Calculated properties

1. W2Au2C in R-3m: DFT-r2SCAN G 87 GPa, Young's modulus 231 GPa
2. Nb11Pd in P4/mmm: DFT-r2SCAN crystallographic density D_x 8.82 g/cm^3, E_coh 6.31 eV per atom, D(E_F) 0.90 per eV per atom
3. TiO2 in I4/mmm: DFT-HSE06 calculated smallest valence-to-conduction band separation at the same k-point 4.69 eV, crystallographic density D_x 2.55 g/cm^3, energy relative to competing phases 32 meV per atom; vs experiment: TiO2 (anatase, I41/amd): smallest direct gap = 3.5 eV; TiO2 (rutile, P42/mnm): density = 4.26 g/cm³ (specific gravity)
4. SrIrO4 in I41/a: DFT-r2SCAN formation energy per atom -1.47 eV per atom
5. MnFeGe in P-62m, H in an interstitial position: DFT-r2SCAN binding energy E_b of one inserted H atom -0.19 eV, lattice volume expansion due to a single hydrogen interstitial 2.0 Å^3, change in total magnetization of the cell upon insertion of one H atom -0.80 μB
6. BiAlO3 in I4/m: DFT-r2SCAN γ (most stable face and termination) 0.60 J/m^2
7. CaYGaGeO6 in Pm: DFT-r2SCAN formation energy per atom -2.74 eV per atom
8. Na2SnS3(10-1) in C2/m: r2SCAN+rVV10 ionisation energy 5.60 eV